DFT results

Y3ScO6 (space group R-3, No. 148), Au(Sc) (site 1 of 2), 1-in-4 replacement | HSE06 (remark: doubtful) | calculated widest gap near the Fermi level 2.417 eV
NaN3 (space group R-3m), (11-20) surface, 10.9 Å film | HSE06 | surface energy 0.2 J/m2
La2AsTe (space group P4/mmm, No. 123), (110) surface, 9.4 Å thick film | AM05 (remark: doubtful: it includes the strain energy of another functional's geometry) | surface energy 0.5 J/m2
Mg3CdZn4O8 (space group P3m1, No. 156), V(Zn)× (site 1 of 4), periodic cell with 48 atoms | DD-RSH-CAM | calculated widest gap near the Fermi level 1.730 eV | largest spin moment on one atom 0.520 μB
Rb2MgCl2Br2 (space group I4/mmm, No. 139), (001) surface, 8.4 Å thick film | SevenNet-0+D3(BJ) (machine-learned potential) | surface energy 0.2 J/m2
Sc2ZrAl6 (space group P6/mmm), (10-10) surface, 13.3 Å film | r2SCAN+rVV10 | work function 4.4 eV
tetragonal scheelite bismuth orthovanadate, Te(V), 1-in-4 replacement | r2SCAN+D3(BJ)-ATM | calculated widest gap near the Fermi level 0.850 eV | calculated gap between filled and empty levels 0.326 eV
V8MoW3Ni4 (space group I4/mmm, No. 139) | r²SCAN | volume 13 Å³/atom